Calculated properties

Task: estimate the rev-vdW-DF2//r2SCAN+rVV10 result for the reaction O-[C5H13O2Si]* + HfCl4 → O-HfCl3* + [C5H13O2Si]Cl at a full inhibitor layer of trimethoxy(propyl)silane (bound by Si(nPr)(OMe)3 + H* → SiC5H13O2* + CH4O; 1.6 per nm²) on amorphous Ta2O5 with 4.7 OH per nm² (1.27 nm² cell) (remark: not checked against measurements; one patch of a glass that a learned potential made; the slab has a lower form).
Answer: TS energy relative to separated reactants 0.67 eV, energy barrier with respect to the adsorbed state 1.93 eV, final-state energy with products adsorbed, relative to reactants at infinite separation -0.43 eV and energy of the separated products relative to the separated reactants 0.65 eV

Q: What does B2GP-PLYP-D3(BJ)//ωB97X-D3(BJ) give for the dissociative attachment process e + NHCl2 → Cl⁻ + NHCl in the gas phase (remark: not checked against measurements)?
A: The thermochemical threshold at 0 K is -1.61 eV.

Task: estimate the CCSD(T)//ωB97X-D3(BJ) result for the gas-phase dissociative ionization e⁻ + AlH3(NEtMe2) → AlH3 + NEtMe2⁺ + 2 e⁻ (remark: not checked against measurements).
Answer: thermochemical threshold at 0 K 9.07 eV

Q: What does harmonic transition-state theory on optB88-vdW//rev-vdW-DF2 give for the dissociation of adsorbed MoOF3 into adsorbed MoOF2 and F on O-precovered Mo(110) (10.7 O atoms per nm²) (1.12 nm² cell) (remark: the same calculation in rev-vdW-DF2 missed its lab check on clean surfaces' barriers; the layer rearranges into a higher form than its reference, and a lower one may exist; the layer has a lower arrangement that the search missed)?
A: The lg(k_fwd/s⁻¹) at 200 °C is 5.1, the lg(k_fwd/s⁻¹) at 300 °C is 6.5 and the lg(k_fwd/s⁻¹) at 400 °C is 7.4.

Task: estimate the PBEsol on r2SCAN geometries result for vacancy-mediated migration of Pt in hafnium nitride (Fm-3m, #225) (on Hf's site, paired with a vacancy of Hf) (remark: not checked against measurements; activation energies built on it missed their lab check).
Answer: migration barrier in all three dimensions 3.56 eV and highest saddle-point energy for solute jumps, relative to the most stable solute–vacancy pair 3.56 eV

Q: What does rev-vdW-DF2//r2SCAN+rVV10 give for the etch reaction GaF3(s) + 2 pyridine(g) → GaF3(py)2(g) (py = pyridine) of GaF3 bulk phase (R-3c) (remark: only r2SCAN+rVV10 has a lab check's verdict)?
A: The overall reaction energy, normalized per atom removed is -0.24 eV.

Q: What does CCSD(T)//ωB97X-D3(BJ) give for gaseous MnH(CO)2 (name: dicarbonylhydridomanganese) (remark: not checked against measurements; spin-contaminated)?
A: The anion vertical detachment energy is 1.79 eV.

Q: What does PBEsol ΔSCF on r2SCAN+rVV10 geometries give for an F atom (bonded to Si, and to W of the surface; F-Si 1.70 Å, F-surface W 2.22 Å) of intact adsorbed SiF4 on clean W(110) (coverage 0.88 per nm²) (remark: not checked against measurements; partly dissociated, with a bond stretched by over 18%; at best metastable, as a reacted form is lower)?
A: The F 1s binding energy shift relative to F bonded to Si in gas-phase SiF4 (work function of the adsorbate-free surface added) is -3.80 eV.

Q: What does ωB97M-V/SMD//B3LYP-D4 give for the aqueous oxidation of the Si-Si bond of SiH2(OH)-Si(SiH3)(GeH3)2 (a cluster model of SiGe) by peracetic acid (3 further explicit waters, etchant at 1 mol/L, multistep oxidation) (remark: this method missed its lab check; the change with temperature is unreliable)?
A: The activation free energy at 80 °C (largest rise from the reactants or any earlier minimum) is 91.5 kJ/mol and the lg(k/s⁻¹) per bond from Eyring theory at 80 °C and c(etchant) = 1 mol/L is -0.7.

Task: estimate the GGA-PBEsol result for a single Au adatom on Si(111), with one H on each top Si atom (remark: the same calculation in r2SCAN+rVV10 missed its lab check on metal adatoms; it has partly or wholly broken a bond of the surface).
Answer: adatom binding energy relative to the free atom (negative = bound) -1.764 eV

Q: What does r2SCAN-D4/SMD//B3LYP-D4 give for the aqueous cleavage of the Si-O bond of SiH(OH)2-OSiH3 (a cluster model of hydrogen silsesquioxane) by water (helped by H3PO4) (3 further explicit waters, etchant at 1 mol/L, associative path) (remark: this method missed its lab check; in ωB97M-V/SMD it lies below a neighboring minimum, so is no barrier from that side)?
A: The first transition-state free energy referenced to the reactants at infinite separation (silicon–oxygen bond formation, 25 °C) is 51.8 kJ/mol, the Gibbs free energy of the second transition state (H transfer) relative to the separated reactants at 25 °C is 65.0 kJ/mol and the ΔG‡ for Si-O cleavage with H transfer via TS3 measured from the separated reactants at 25 °C is 62.6 kJ/mol.

Task: estimate the rev-vdW-DF2 result for tBuCOOH adsorbed on TiN(111), with a full layer of O in the places of the next N (coverage 1.08 per nm², intact) (remark: an idealized termination; at best metastable, as a reacted form is lower in r2SCAN+rVV10; a bond of the surface opens).
Answer: minimum O-Ti distance between adsorbate O and surface Ti 1.99 Å

Task: estimate the ωB97M-V/SMD//B3LYP-D4 with no outer waters result for the aqueous equilibrium [Zn(H2O)6]²⁺ + CH3O3S⁻ ⇌ [Zn(CH3O3S)(H2O)5]⁺ + H2O (ligand, in any protonation state: methanesulfonate) (remark: this method missed its lab check; the method's mean absolute error on like measurements is 8.1 log units).
Answer: log10 of the association constant at 25 °C 1.5 and standard Gibbs energy of reaction (Δ_rG°) at 25 °C -8.6 kJ/mol

Task: estimate the r2SCAN-D4//ωB97X-D3(BJ) result for the gas-phase ion-pair formation e⁻ + AlH2(OMe) → AlH(OMe)⁺ + H⁻ + e⁻ (remark: not checked against measurements).
Answer: thermochemical threshold at 0 K 9.72 eV

Task: estimate the r2SCAN-D4//ωB97X-D3(BJ) result for the gas-phase dissociative ionization e⁻ + SiH2=NH → SiHNH⁺ (rearranged) + H + 2 e⁻ (parent molecule: silanimine) (remark: not checked against measurements).
Answer: thermochemical threshold at 0 K 9.60 eV

Q: What does HSE give for the Σ7 (111) twist grain boundary in diamond-cubic Ge (remark: not checked against measurements; may depend on the cell's size)?
A: The work of separation is 1.93 J m-2.

Task: estimate the LAK on r2SCAN geometries result for an H atom (neighbours In at 1.75 Å (which has 4 O), Zn at 1.76 Å (3 O); nearest O at 2.73 and 2.77 Å; H at 2.00 Å) at an O vacancy holding two H (charge 0; as two H on metals; the missing O was bonded to 1 In, 1 Ga and 1 Zn; nearest metals Ga at 2.0 Å, Zn at 2.2 Å, In at 2.2 Å, Ga at 3.0 Å and Zn at 3.7 Å) in a-InGaZnO4 at a low density of 4.75 g/cm³ (remark: such values missed their lab check, which had only other elements; a learned potential made the glass).
Answer: electric quadrupole coupling constant C_Q of the ²H nucleus 0.066 MHz and quadrupolar asymmetry 0.47

Task: estimate the transition-state theory with Eckart tunneling on r2SCAN-D4//ωB97X-D3(BJ) result for the abstraction reaction AlH(CH3)2 + OH → Al(CH3)2 + H2O in the gas phase (remark: in ωB97M-V at 300 °C it's limited by collisions, so only an upper bound; overstated, as the saddle lies below the reactants).
Answer: base-10 logarithm of the limiting high-pressure rate constant k_∞ in cm³ molecule⁻¹ s⁻¹ at 100 °C -9.2, base-10 logarithm of the limiting high-pressure rate constant k_∞ in cm³ molecule⁻¹ s⁻¹ at 200 °C -9.2, base-10 logarithm of the limiting high-pressure rate constant k_∞ in cm³ molecule⁻¹ s⁻¹ at 300 °C -9.1 and base-10 logarithm of the limiting high-pressure rate constant k_∞ in cm³ molecule⁻¹ s⁻¹ at 400 °C -9.1

Task: estimate the rev-vdW-DF2 result for the formation of H* and I* from HI* on the Ru/Si-terminated (110) slab of RuSi in its CsCl-type phase (remark: this method missed its lab check; the saddle is mainly another motion than the bond's breaking).
Answer: barrier height from the adsorbed reactant to the transition state 0.03 eV and TS energy vs. gas-phase reactant -0.54 eV

Q: What does r²SCAN give for La/Mo co-doped tetragonal HfO2 (P42/nmc) with 6.25% La and 3.12% Mo on the cation sites (stress-free, one quasi-random Hf29La2MoO64 cell) (remark: the same calculation in r2SCAN+rVV10 missed its lab check; the tetragonal cell is distorted, and is tetragonal only on average)?
A: The ΔE relative to the polar Pca2_1 phase is 28.7 meV per formula unit.

Task: estimate the RPBE//rev-vdW-DF2 result for a layer of surface-bound (CH3)3CN on a (110) slab of tetragonal MoSi2 terminated by both Mo and Si atoms (1.61 nm² cell) (remark: not checked against measurements).
Answer: average formation energy per adsorbate at a coverage of 0.6 nm⁻², relative to gas-phase CH4, NH3 and H2 3.13 eV, average formation energy per adsorbate at a coverage of 1.2 nm⁻², relative to gas-phase CH4, NH3 and H2 3.17 eV, average formation energy per adsorbate at a coverage of 1.9 nm⁻², relative to gas-phase CH4, NH3 and H2 3.22 eV, average formation energy per adsorbate at a coverage of 2.5 nm⁻², relative to gas-phase CH4, NH3 and H2 3.55 eV and average formation energy per adsorbate at a coverage of 3.1 nm⁻², relative to gas-phase CH4, NH3 and H2 3.88 eV

Task: estimate the r2SCAN on r2SCAN+rVV10 geometries result for one Ne atom in amorphous silicon oxycarbide with 9% C and no H (modelled as Si42C10O64) (at one cell's lowest site, centred 3 Å from the nearest atom of the undisturbed glass, closest contact Ne to O 3.01 Å) (remark: not checked against measurements; the glass is a bond-switching model).
Answer: incorporation energy E_inc (free-gas reference, negative means bound) -0.06 eV

Task: estimate the rev-vdW-DF2 result for CH2CHCHCHO_ads on ruthenium (0001).
Answer: Bader charge on the adsorbate (net) -0.62 e, ΔΦ_ads at an area of 1.02 nm² per adsorbate -0.59 eV and highest harmonic vibrational frequency of the adsorbate 3082 1/cm

Q: What does GGA-PBEsol give for Al diffusion along the coincidence interface of Cu(111) with Ta-terminated WC-type TaN(0001) (matched at 4:3 surface cells, rotated by 30°, TaN strained by -0.6% and -0.6%) (remark: the same calculation in r2SCAN missed its lab check; an idealized interface)?
A: The Q ∥ [-101] (incl. any defect formation) is 1.25 eV and the Q ∥ [1-21] (incl. any defect formation) is 1.25 eV.